First-principles data

crystal  symmetry  case  method  remark  result
trigonal ditantalum nitride  P-31m  boron interstitial (B_i), B takes a site of N and pushes that atom out, under 1 bar each of B2H6 and H2, if no compound forms  RPBE on rescaled r2SCAN geometries  not checked against measurements; the lowest interstitial has a host atom off its site, which may take a high barrier to reach; in the undisturbed crystal it would dissolve less, bind to vacancies more strongly and perhaps move faster; beyond the dilute limit, so only a formal value  log10 of the equilibrium concentration of dissolved B in atoms per host atom at 100 °C 3.1; log10 of the equilibrium concentration of dissolved B in atoms per host atom at 400 °C 4.0; log10 of the equilibrium concentration of dissolved B in atoms per host atom at 800 °C 4.6
orthorhombic dimolybdenum carbide  Pbcn  boron interstitial (B_i), under 1 bar each of B2H6 and H2, if no compound forms  RPBE on rescaled r2SCAN geometries  not checked against measurements; beyond the dilute limit, so only a formal value  log10 of the equilibrium concentration of dissolved B in atoms per host atom at 400 °C -0.2; log10 of the equilibrium concentration of dissolved B in atoms per host atom at 800 °C 1.7
cubic hafnium carbide  Fm-3m  boron interstitial (B_i), under 1 bar each of B2H6 and H2, if no compound forms  r2SCAN+rVV10 on rescaled r2SCAN geometries  not checked against measurements  log10 of the equilibrium concentration of dissolved B in atoms per host atom at 100 °C -32.5; log10 of the equilibrium concentration of dissolved B in atoms per host atom at 400 °C -15.5; log10 of the equilibrium concentration of dissolved B in atoms per host atom at 800 °C -7.5
TaSi2  P6222  interstitial B, under 1 bar each of B2H6 and H2, if no compound forms  r2SCAN+rVV10 on rescaled r2SCAN geometries  not checked against measurements  log10 of the equilibrium concentration of dissolved B in atoms per host atom at 100 °C -14.7; log10 of the equilibrium concentration of dissolved B in atoms per host atom at 400 °C -6.1; log10 of the equilibrium concentration of dissolved B in atoms per host atom at 800 °C -2.0